PBEsol predicts that CoSc2Mg [P4/mmm, tetragonal] (remark: without LO-TO splitting) has a highest zone-center phonon of 250 cm-1.
PET-OMat-S (machine-learned potential) gives Cu2ZrSb [P63/mmc, hexagonal] a lowest optical phonon at the zone centre (negative if imaginary) of 49.09 cm⁻¹.
r2SCAN+SOC gives Sn4MgN5 [Immm, orthorhombic] a calculated band gap of 0.00 eV.
OFR2 gives B2 NiMn [Pm-3m] (+1% biaxial strain in the (001) plane, other dimensions held) a density of states within about 0.2 eV of the Fermi level of 0.713 states/eV per atom, a mean Fermi velocity of 3.369 10⁵ m/s, a spin polarisation near the Fermi level of -55.20 %, a largest spin moment on one atom of 3.642 μB, an energy relative to the unstrained cell of 1.455 meV/atom and a mean in-plane stress, positive in tension of 2.839 GPa.
LDA gives Na2Sb2SeS3 [C2/m] (remark: doubtful: it includes the strain energy of another functional's geometry) a formation energy of -0.76 eV/atom.
PBEsol predicts that B2CS [I-42d] has an electron effective mass of 0.36 m_e.
r2SCAN gives GaCuSi2O6 [R3, rhombohedral] (-1% isotropic strain within the (0001) plane) an electron effective mass of 0.38 m_e.
PBEsol predicts that Sn4Ni4Y3 [Immm, orthorhombic] has a density of states within about 0.4 eV of the Fermi level of 0.679 states/eV per atom, a shear modulus (Hill average) of 47.36 GPa, a Young's modulus (Hill average) of 123.7 GPa, a Poisson's ratio (Hill average) of 0.305, a longitudinal speed of sound in a polycrystal of 4.684 km/s and a transverse speed of sound in a polycrystal of 2.479 km/s.
PBEsol+SOC predicts that MnNa2SiSe4 [P-4, tetragonal] has a largest spin moment on one atom of 4.193 μB and a largest orbital moment on one atom, in size of 0.014 μB.
PET-MAD-S 1.6 (machine-learned potential) predicts that Zr4PtIn2Ga [I4/mmm] has a volume of 20.2 Å³/atom.
PBEsol gives ZrYGe [P4/nmm, tetragonal] a lowest optical phonon at the zone centre (negative if imaginary) of 97.71 cm⁻¹.
B3LYP gives CdCu2GeTe4 [I-42m, tetragonal] (ε_biax = +2.4% in the (001) plane, all other strains zero) a calculated smallest direct gap of 0.784 eV.
MACE-MPA-0 (machine-learned potential) gives WTi5 [P6/mmm, hexagonal] a lowest optical phonon at the zone centre (negative if imaginary) of -62.98 cm⁻¹.
PBEsol predicts that MoSi2-type PdTi2 [I4/mmm, tetragonal] (+1.5% uniaxial deformation along [001]) has a density of states within about 0.2 eV of the Fermi level of 0.644 states/eV per atom, a mean Fermi velocity of 4.111 10⁵ m/s, an energy relative to the unstrained cell of 0.819 meV/atom and a uniaxial stress, positive in tension of 1.167 GPa.
SevenNet-0 (machine-learned potential) gives Fe2Ni3Co5 [Amm2, orthorhombic] a formation energy of 0.00 eV/atom.
vdW-DF-C09 gives Cd4S3Se [Pmm2, orthorhombic] a density of states within about 0.2 eV of the Fermi level of 0.029 states/eV per atom.
SevenNet-0 (machine-learned potential) predicts that Y3Ni2AgAl3 [P-62m] has a volume of 19.2 Å³/atom.
HSE06 gives Mg2HgZnS4 [I-42m] an electron effective mass of 0.22 m_e.
r2SCAN gives ZrHfSi2 [P4/mmm, tetragonal] (+1% uniaxial deformation along [100]) a lattice constant c of 5.367 Å, a density of 6.968 g/cm³, a mean distance to the nearest neighbour of 2.683 Å, a shortest distance from Hf to its first shell of neighbours of 2.683 Å, a longest distance from Hf to its first shell of neighbours of 2.690 Å and a mean transverse strain of -0.373 %.
N12-SX gives MgSnSe2 [P4/nmm] a calculated band gap of 0.56 eV.
r2SCAN+D3(BJ) gives C7H5NS5 [P-1, triclinic] (-1.5% uniaxial deformation along [100]) (remark: doubtful) a hole mass (harmonic mean over directions) of 1.706 m_e.
optB88-vdW gives Pb2BiNbO6 [R3] a calculated band gap of 2.16 eV.
PBEsol gives C4H14I2CoN2O6 [P21/c, monoclinic] a lowest optical phonon at the zone centre (negative if imaginary) of 31.91 cm⁻¹.
r2SCAN+SOC gives Ni3CoPd2Ir2Si4 [Fmm2, orthorhombic] a density of states within about 0.4 eV of the Fermi level of 0.493 states/eV per atom.
LDA predicts that Sc2O3 [C2/m, monoclinic] has a calculated band gap of 3.64 eV. Measurements on Sc2O3 (Ia-3) find a band gap of 6.0 eV (approximate).
PBEsol gives Ni4Pt3Co [Imm2, orthorhombic] (+2% isotropic strain within the (100) plane) a magnetic moment of 0.72 μB/atom.
r2SCAN gives LuAl2Ga6 [P6/mmm] a formation energy of -0.06 eV/atom.
HSE06 predicts that Zn2Cd3Se4Te [R3m, rhombohedral] has a calculated smallest direct gap of 0.743 eV and a hole mass (harmonic mean over directions) of 0.324 m_e.
EAM (force field) gives Ag4Ni2PtCo [I4mm, tetragonal] an elastic constant C44 of 71.91 GPa, a Poisson's ratio (Hill average) of 0.351, a longitudinal speed of sound in a polycrystal of 4.359 km/s, a transverse speed of sound in a polycrystal of 2.088 km/s and an elastic Debye temperature of 286.2 K.
HSE06 gives MoWO6 [R3m, rhombohedral] (ε_biax = -1.5% in the (0001) plane, all other strains zero) (remark: doubtful) a hole mass (harmonic mean over directions) of 1.552 m_e.
r2SCAN+D3(BJ) gives C3BrN [P21/m, monoclinic] a hole mass (harmonic mean over directions) of 1.418 m_e.
HSE06 predicts that Zn3Be3S4Te2 [P3m1, trigonal] has a formation energy of -0.79 eV/atom.